{"formula": "aqueous cleavage of the Ti-N bond of Ti(OOH)(OH)2-NHTi(OH)3 (a cluster model of titanium nitride in peroxide) by F⁻", "case": "3 added explicit waters, c(etchant) = 1 mol/L, via initial addition of the new group to the metal", "xc": "ωB97M-V/SMD//B3LYP-D4", "remark": "this method missed its lab check; includes the metal's uptake of water; the metal may hold too few waters; forms with a further bridge, which can be much lower, were left out", "electronic energy ΔE of the prereaction complex referenced to the free reactants [kJ/mol]": -91.5, "electronic energy of the first transition state (Ti-F bond formation) relative to the separated reactants [kJ/mol]": -71.7, "INT electronic energy vs. separated reactants (non-water ligand added to metal, target bond unbroken) [kJ/mol]": -116.8, "electronic energy change from the isolated reactants to transition state 2 (Ti-N bond dissociation) [kJ/mol]": -75.5, "electronic energy of the exit-channel complex relative to the separated-reactant asymptote [kJ/mol]": -146.8}